Simulation summary

wurtzite GaN, Mo$_{\mathrm{Ga}}$ center, using elemental reference phases for the atomic chemical potentials by r2SCAN with HSE06 band edges (remark: not checked against measurements) -> energy of defect formation with the Fermi level at the gap centre 1.84 eV, most stable charge state with the Fermi level at midgap 1 e